Simulation summary

1. Zn₂SiO₄ phase II, neutral Zn vacancy defect, 28 atoms per supercell: PBE+D2 theoretical widest gap near the Fermi level 2.819 eV, theoretical gap between filled and empty levels 0.000 eV; vs experiment: undoped Zn2SiO4 (willemite, R-3): band gap 5.4 eV
2. ordered In₀.₅GaAl₀.₅O₃ in No. 8, neutral O vacancy defect (next to 1 Ga), 30 atoms per supercell: HSE06@PBE theoretical widest gap near the Fermi level 3.098 eV, theoretical gap between filled and empty levels 3.098 eV
3. ordered In₀.₅Al₀.₂₅Ga₀.₂₅P₀.₅As₀.₅ in No. 42, Pb-on-Al substitution, sublattice concentration 1/4: DFT (r2SCAN) theoretical widest gap near the Fermi level 0.458 eV, theoretical gap between filled and empty levels 0.000 eV
4. ordered LiCl₀.₇₅Br₀.₂₅ in No. 65: DFT (PBE) theoretical widest gap near the Fermi level 5.411 eV, theoretical gap between filled and empty levels 5.411 eV